- the reaction N2H4* → NH2NH* + H* on Mo(321) precovered with 1.2 PhEt per nm², 1.67 nm² cell, PhEt: ethylbenzene: r²SCAN+rVV10//rev-vdW-DF2 (remark: the same calculation in rev-vdW-DF2 missed its lab check on clean surfaces' barriers; any barrier to entering the layer is left out) apparent activation barrier, referenced to the gas-phase reactant -1.30 eV